Task: estimate the r2SCAN+rVV10 result for the reaction Ti-O + H2 → Ti-H + H-O of one molecule with one Ti-O bond in glassy SrTiO3 (at one 1.79 Å bond picked for a low transition state, with the attacked Ti bonded to 5 O, and the leaving O to 1 Ti and 3 Sr at angles of 108°, 119° and 131° to the bond, with the molecule beside it, before it reacts) (remark: a learned potential made the glass; other bonds change too).
Answer: Ti(attacked)–O(leaving) distance 1.94 Å, distance between the attacked Ti and the attacking H of the molecule 2.26 Å, distance between the attacking H of the molecule and the transferred H 0.76 Å and d(O_leaving–H_transferred) 2.12 Å

Q: What does r2SCAN+rVV10 give for the reaction Ti-O + NH3 → Ti-NH2 + H-O of one molecule with one Ti-O bond in glassy TiSi2O6 (at one 1.82 Å bond picked for a low transition state, with the attacked Ti bonded to 4 O, and the leaving O to 2 Ti at an angle of 131° to the bond, with the molecule beside it, before it reacts) (remark: a learned potential made the glass)?
A: The Ti(attacked)–O(leaving) distance is 1.92 Å, the separation between the Ti under attack and the incoming molecule's N is 2.15 Å, the d(N_molecule–H_transferred) is 1.03 Å and the d(O_leaving–H_transferred) is 2.75 Å.